Simulation summary

- orthorhombic ordered Hf0.75Zr0.25O2 (Amm2, #38): GLLB-SC theoretical E_gap 7.7 eV